Computed values

According to DFT-PBE, RuGa (Pm-3m) (on the lattice of CoGa) has an average nearest-neighbor distance ⟨dNN⟩ of 2.497 Å and a mean Ru-site bond distance (CN = 8) of 2.497 Å.

According to DFT-PBE, Cd2GaNbO6 (P4/mmm) (on the lattice of Pb2GaNbO6) has an average nearest-neighbor distance ⟨dNN⟩ of 2.117 Å and a mean Cd-site bond distance (CN = 12) of 2.864 Å.

At the DFT-PBE level, rhombohedral Pt4GeSi3 (R3) (on the lattice of Ni4GeSi3) shows an average nearest-neighbor distance ⟨dNN⟩ of 2.350 Å and a mean Pt-site bond distance (CN = 13) of 2.646 Å.

According to DFT-r2SCAN, orthorhombic Cd2ZnSe3 (Imm2) (on the lattice of Cd2ZnS3) has an average nearest-neighbor distance ⟨dNN⟩ of 2.413 Å and a mean Se-site bond distance (CN = 4) of 2.476 Å.

At the DFT-PBEsol level, hexagonal InSn (P63/mmc) (+1% biaxial strain in the (11-20) plane, other dimensions held) shows an average nearest-neighbor distance ⟨dNN⟩ of 3.065 Å, a minimum first-shell distance around Sn of 3.065 Å and a longest center-to-vertex distance in the Sn coordination polyhedron of 3.065 Å.

At the DFT-PBE level, half-Heusler HfNiSi (-2.25% biaxial strain in the (001) plane, other dimensions held) shows an average nearest-neighbor distance ⟨dNN⟩ of 2.467 Å, a minimum first-shell distance around Hf of 2.467 Å and a longest center-to-vertex distance in the Hf coordination polyhedron of 2.467 Å.

According to DFT-PBE, tetragonal Pb2NbZrO6 (P4/mmm) (+2% biaxial strain in the (001) plane, other dimensions held) has an average nearest-neighbor distance ⟨dNN⟩ of 2.247 Å, a minimum first-shell distance around Pb of 2.948 Å and a longest center-to-vertex distance in the Pb coordination polyhedron of 2.983 Å.

According to DFT (LDA), GeSc2SeTe3 (Imm2) (+3% uniaxial strain along [010], other dimensions held) has an average nearest-neighbor distance ⟨dNN⟩ of 2.733 Å, a minimum first-shell distance around Ge of 2.593 Å and a longest center-to-vertex distance in the Ge coordination polyhedron of 3.058 Å.